ordered Sn0.125Si0.875 (space group No. 146), (11-20) in-plane biaxial strain of -1.5% | PBEsol | volume 19 A^3/atom
Ti2Si4C5 (space group No. 166) | rVV10 | volume 11 A^3/atom